Crystal, Space group, Method, Voigt–Reuss–Hill shear modulus [GPa], E_Hill [GPa], Elastic stiffness constant C11 [GPa], Elastic stiffness constant C12 [GPa], Elastic stiffness constant C13 [GPa], Elastic stiffness constant C33 [GPa]
Ac2SeTeF2, P-3m1, SevenNet-l3i5 (machine-learned potential), 26.66, 68.64, 94.74, 38.85, 32.28, 88.54